DFT results

Calculations on thermal ALD of Ru on Ru(0001) from Ru(PhEt)(chd), then O2, then NH3 (doses: 10 Pa for 2 s then 100 Pa for 10 s then 100 Pa for 10 s, with 5 s purges, PhEt: ethylbenzene, chd: 1,3-cyclohexadiene) with a mean-field microkinetic model on optB88-vdW//rev-vdW-DF2 (worse than guessing on published processes) (remark: this model missed its lab check; the model has no sink for the precursor's carbon, so any that stays limits growth; self-limited growth, with solid RuO2 favoured) yield a net Ru loading per cycle at T = 300 °C of 2.5 atoms/nm².